Simulation summary

Q: What does r²SCAN+rVV10 give for the reaction Mo(cht)(CO)3 → C10H7MoO3* + H* (by C-H scission; Mo(cht)(CO)3 = tricarbonyl(cycloheptatriene)molybdenum) on clean Ru(0001) (1.01 nm² surface unit cell) (remark: not checked against measurements; other bonds change too)?
A: The reaction energy (from the separated reactants to the adsorbed products, with the surface annealed) is -5.07 eV.

Task: estimate the ωB97M-V//r²SCAN+rVV10 result for the reaction O-H* + Si2H6 → O-SiH3* + SiH4 on amorphous SiO$_{2}$ with 4.1 OH/nm² (1.45 nm² surface unit cell) (remark: not checked against measurements; one patch of a glass that a learned potential made; the slab has a lower form).
Answer: reaction energy (from the separated reactants to the separated products) -1.21 eV

Task: estimate the RPBE//rev-vdW-DF2 result for the reaction CH2C(C)CH* → CHC(C)CH* + H* on Mo(111) (remark: not checked against measurements).
Answer: reaction energy (each species adsorbed separately) -0.14 eV

Task: estimate the optB88-vdW//r²SCAN+rVV10 result for the reaction Ru(tmm)(CO)3 → C7H5O3Ru* + H* (by C-H scission; Ru(tmm)(CO)3 = tricarbonyl(trimethylenemethane)ruthenium) on clean Ir(111) (1.02 nm² surface unit cell) (remark: not checked against measurements).
Answer: reaction energy (from the separated reactants to the adsorbed products) -2.57 eV

Task: estimate the r²SCAN+rVV10 result for the reaction [C4H10O3P]* + MoO2Cl2 → Cl* + [C4H10O3P]MoO2Cl* at a full inhibitor layer of butylphosphonic acid (bound by BuPO3H2 → PC4H10O3* + ½ H2; 5.4 per nm²) on clean Cu(111) (1.48 nm² surface unit cell) (remark: not checked against measurements; a chelated product may be lower).
Answer: reaction energy (from the separated reactants to the adsorbed products) -0.36 eV

Q: What does optB88-vdW//r²SCAN+rVV10 give for the reaction HfCpCl3 → Hf(C5H5)Cl2* + Cl* (HfCpCl3 = trichloro(cyclopentadienyl)hafnium) on amorphous HfO$_{2}$ with 6.7 OH/nm² (1.19 nm² surface unit cell) (remark: not checked against measurements; one patch of a glass that a learned potential made)?
A: The reaction energy (from the separated reactants to the adsorbed products) is -1.94 eV.

Task: estimate the ωB97M-V//r²SCAN+rVV10 result for the reaction [C6H5S]* + MoO2Cl2 → Cl* + [C6H5S]MoO2Cl at a full inhibitor layer of benzenethiol (bound by PhSH + OH* → C6H5S* + H2O; 2.7 per nm²), less one molecule per cell, on amorphous Al$_{2}$O$_{3}$ with 7.2 OH/nm² (1.11 nm² surface unit cell) (remark: not checked against measurements; one patch of a glass that a learned potential made; the slab has a lower form).
Answer: reaction energy (from the separated reactants to the adsorbed products) -1.02 eV and reaction energy (from the separated reactants to the separated products) -0.13 eV

Task: estimate the r²SCAN+rVV10//rev-vdW-DF2 result for the conversion of surface-bound Al(CH$_{3}$)$_{3}$ and RhF$_{6}$ into surface-bound Al(CH$_{3}$)$_{3}$F and RhF$_{5}$ on Rh(111) (remark: this method puts whole depositions too far uphill; the energy of spin polarization is rev-vdW-DF2's; a bond is so stretched that an adsorbate may be little more than its pieces; a pose with a barely broken bond is lower; the slab's lower magnetic state isn't used).
Answer: reaction energy (each species adsorbed separately) -1.53 eV

Task: estimate the r²SCAN+rVV10//rev-vdW-DF2 result for the surface reaction CHC_ads → C2_ads + H_ads on IrAl(110), Al/Ir termination (remark: not checked against measurements).
Answer: reaction energy (each species adsorbed separately) -0.06 eV

Q: What does r²SCAN+rVV10//rev-vdW-DF2 give for the reaction H2* + Br* → HBr* + H* on Si/Ti-terminated C54-TiSi2(131) (axes a < b < c) (remark: not checked against measurements)?
A: The reaction energy (each species adsorbed separately) is 2.12 eV.

Q: What does RPBE//rev-vdW-DF2 give for CH$_{3}$NH$_{2}$(a) → CH$_{2}$NH$_{2}$(a) + H(a) on the Al-terminated (100) face of RuAl (remark: not checked against measurements; the program warned about an electronic state)?
A: The reaction energy (each species adsorbed separately) is 0.07 eV.

Q: What does rev-vdW-DF2 give for the decomposition of adsorbed SiH$_{2}$N(C(CH$_{3}$)(NCH(CH$_{3}$)$_{2}$))(CH(CH$_{3}$)$_{2}$) to adsorbed SiHN(C(CH$_{3}$)(NCH(CH$_{3}$)$_{2}$))(CH(CH$_{3}$)$_{2}$) and an adsorbed hydrogen atom on the Ni termination of δ-Ni$_{2}$Si(100) (indexed with b < a < c) (remark: not checked against measurements)?
A: The reaction energy (each species adsorbed separately) is 0.05 eV.

Q: What does rev-vdW-DF2 give for the reaction Ta(N(CH3)2)3N* → Ta(N(CH3)2)3* + N* on N-terminated ε-TaN(10-11) (remark: this method puts whole depositions too far uphill)?
A: The reaction energy (each species adsorbed separately) is 0.71 eV.

Task: estimate the r²SCAN+rVV10//rev-vdW-DF2 result for the reaction Ni(dmap)* → Ni(CH3N(CH3)CH2C(CH3)O)* + H* on Al/Ni-terminated NiAl(110) (dmap: 1-dimethylamino-2-propoxide) (remark: this method puts whole depositions too far uphill).
Answer: reaction energy (each species adsorbed separately) 0.73 eV

Task: estimate the HSE06-D3(BJ)//r²SCAN+rVV10 result for the reaction O-H* + HfCp2Me2 → O-Hf(C5H5)Me2* + CpH (HfCp2Me2 = bis(cyclopentadienyl)dimethylhafnium) on β-Si3N4(0001) with 6.0 OH and 6.0 NH per nm² (1.50 nm² cell) (remark: not checked against measurements; the slab has a lower form).
Answer: reaction energy (from the separated reactants to the adsorbed products) -0.86 eV, reaction energy (from the separated reactants to the separated products) -0.49 eV and desorption energy of the gaseous product 0.37 eV

Q: What does rev-vdW-DF2 give for the reaction TaI$_{5}$* + SiH$_{3}$* → TaI$_{4}$* + SiH$_{3}$I* on the Si-terminated TaSi$_{2}$(10$\bar{1}$2) surface (remark: this method puts whole depositions too far uphill)?
A: The reaction energy (each species adsorbed separately) is 0.15 eV.